Computed values

| Formula | Symmetry | System | Method | Remark | Activation energy for Hf-vacancy-mediated diffusion at equilibrium under Hf-rich conditions, referenced to the most stable site [eV] | Equilibrium E_a for Hf-vacancy-assisted diffusion from the ground-state site, C-rich [eV] |
|---|---|---|---|---|---|---|
| C1 Hf1 | Fm-3m, #225 | Nb dissolved, chemical potentials bounded by the elemental phases or spontaneous vacancy formation, competing compounds not considered | PBEsol on r²SCAN geometries | the same calculation in r2SCAN missed its lab check | 14.24 | 13.02 |